{"formula": "Ag4NiFe3O8", "sg": "C2/m", "xc": "r²SCAN", "E_form [eV per atom]": -1.03}
{"formula": "Eu2BrClF2", "sg": "P4mm", "xc": "r²SCAN", "E_form [eV per atom]": -3.39}